We ran r2SCAN+rVV10 on CaSe4Tl2U (space group P2/m) and found that its magnetisation is 0.099 T.
When CuLuS2 (space group Pnma) is calculated with r²SCAN, the shear modulus is 38.0 GPa, the Young's modulus is 98.5 GPa, the Poisson ratio is 0.30, the density is 6.38 g/cm³, the hydrostatic bulk modulus is 79.9 GPa and the universal anisotropy index is 0.19.